Li4TlBr5 [P3m1]; r2SCAN+rVV10; mean Bader basin volume (Li) 3.9 Å³; mean Bader basin volume (Tl) 36.7 Å³; mean Bader basin volume (Br) 44.5 Å³
Fr2LiLuCl6 [Fm-3m]; r2SCAN+rVV10; mean Bader basin volume (Fr) 38.9 Å³; mean Bader basin volume (Li) 3.9 Å³; mean Bader basin volume (Lu) 13.1 Å³; mean Bader basin volume (Cl) 31.0 Å³
Y2VIr4Ge3 [P-4m2]; r2SCAN; mean Bader basin volume (Y) 14.9 Å³; mean Bader basin volume (V) 10.8 Å³; mean Bader basin volume (Ir) 22.8 Å³; mean Bader basin volume (Ge) 14.7 Å³
MgCu5Zn7 [Imm2]; r2SCAN; mean Bader basin volume (Mg) 6.5 Å³; mean Bader basin volume (Cu) 13.6 Å³; mean Bader basin volume (Zn) 14.7 Å³
Ag2MoI4O14 [C2/c]; r2SCAN; mean Bader basin volume (Ag) 19.0 Å³; mean Bader basin volume (Mo) 9.1 Å³; mean Bader basin volume (I) 15.8 Å³; mean Bader basin volume (O) 14.3 Å³
Ca8Ir2Zn [Cm]; r2SCAN; mean Bader basin volume (Ca) 19.1 Å³; mean Bader basin volume (Ir) 58.6 Å³; mean Bader basin volume (Zn) 58.4 Å³
NbNiSe5 [Cmcm]; r2SCAN+rVV10; mean Bader basin volume (Ni) 10.4 Å³; mean Bader basin volume (Nb) 12.4 Å³; mean Bader basin volume (Se) 25.3 Å³
HfZrSnC [P63mc]; r2SCAN; mean Bader basin volume (Hf) 13.8 Å³; mean Bader basin volume (Zr) 14.2 Å³; mean Bader basin volume (Sn) 28.2 Å³; mean Bader basin volume (C) 14.6 Å³
VIrPt2 [P4/mmm]; r2SCAN; mean Bader basin volume (V) 8.9 Å³; mean Bader basin volume (Ir) 16.3 Å³; mean Bader basin volume (Pt) 16.2 Å³
RbKReH9 [Pnma]; r2SCAN; mean Bader basin volume (Rb) 27.7 Å³; mean Bader basin volume (K) 23.7 Å³; mean Bader basin volume (Re) 13.5 Å³; mean Bader basin volume (H) 9.9 Å³
Mg3Cu4Al7 [C2/m]; r2SCAN; mean Bader basin volume (Mg) 6.5 Å³; mean Bader basin volume (Cu) 27.8 Å³; mean Bader basin volume (Al) 13.5 Å³
Ni3(P2O7)2 [P2_1/c]; r2SCAN+U; mean Bader basin volume (Ni) 8.3 Å³; mean Bader basin volume (P) 2.8 Å³; mean Bader basin volume (O) 14.0 Å³